compound; symmetry; functional; result
AcHI2; R3m; r2SCAN + SOC; "valence spin splitting 2 meV; conduction spin splitting 0.00 meV"
orthorhombic Ca3PtP2; Pnma, no. 62; r2SCAN + SOC; "valence spin splitting 0.00 meV; valence spin splitting coefficient α 0.00 eV Å; conduction spin splitting 0.00 meV; conduction spin splitting coefficient α 0.00 eV Å"
orthorhombic potassium trifluoroberyllate (KBeF3); P2_12_12_1, no. 19; r2SCAN + SOC; "valence spin splitting 0.00 meV; conduction spin splitting 0.00 meV"
monoclinic LiInGe2O6; C2/c, no. 15; r2SCAN + SOC; "valence spin splitting 0.00 meV; valence spin splitting coefficient α 0.00 eV Å; conduction spin splitting 0.00 meV; conduction spin splitting coefficient α 0.00 eV Å"
monoclinic CaPb2UO6; P2_1/c, no. 14; r2SCAN + SOC; "valence spin splitting 0.00 meV; valence spin splitting coefficient α 0.00 eV Å; conduction spin splitting 0.00 meV; conduction spin splitting coefficient α 0.00 eV Å"
monoclinic C4O2SCl4; C2/c, no. 15; r2SCAN + SOC; "valence spin splitting 0.00 meV; valence spin splitting coefficient α 0.00 eV Å; conduction spin splitting 0.00 meV; conduction spin splitting coefficient α 0.00 eV Å"
SrAgBrCl2; P21/m; r2SCAN + SOC; "valence spin splitting 0.00 meV; valence spin splitting coefficient α 0.00 eV Å; conduction spin splitting 0.00 meV; conduction spin splitting coefficient α 0.00 eV Å"
C12H14AgN3O3S; Pc; r2SCAN + SOC; "valence spin splitting 7 meV; valence spin splitting coefficient α 0.05 eV Å; conduction spin splitting 0.00 meV"
monoclinic Zr2TiSnO8; P2, no. 3; r2SCAN + SOC; "valence spin splitting 0.00 meV; conduction spin splitting 21 meV"
orthorhombic Y2ScSbO7; Imma, no. 74; r2SCAN + SOC; "valence spin splitting 0.00 meV; valence spin splitting coefficient α 0.00 eV Å; conduction spin splitting 0.00 meV; conduction spin splitting coefficient α 0.00 eV Å"
MgGa2I8; C2/m; r2SCAN + SOC; "valence spin splitting 0.00 meV; valence spin splitting coefficient α 0.00 eV Å; conduction spin splitting 0.00 meV; conduction spin splitting coefficient α 0.00 eV Å"
monoclinic CsPN2; C2/c, no. 15; r2SCAN + SOC; "valence spin splitting 0.00 meV; valence spin splitting coefficient α 0.00 eV Å; conduction spin splitting 0.00 meV; conduction spin splitting coefficient α 0.00 eV Å"
trigonal SrZrTeO6; P312, no. 149; r2SCAN + SOC; "valence spin splitting 0.00 meV; conduction spin splitting 0.00 meV"
tetragonal Na2AgBr2Cl; I4/mmm, no. 139; r2SCAN + SOC; "valence spin splitting 0.00 meV; valence spin splitting coefficient α 0.00 eV Å; conduction spin splitting 0.00 meV; conduction spin splitting coefficient α 0.00 eV Å"
monoclinic C8H22Br2Si3; C2/c, no. 15; r2SCAN + SOC; "valence spin splitting 0.00 meV; valence spin splitting coefficient α 0.00 eV Å; conduction spin splitting 0.00 meV; conduction spin splitting coefficient α 0.00 eV Å"
cubic Sr3Sc2Ge3O12; Ia-3d, no. 230; r2SCAN + SOC; "valence spin splitting 0.00 meV; valence spin splitting coefficient α 0.00 eV Å; conduction spin splitting 0.00 meV; conduction spin splitting coefficient α 0.00 eV Å"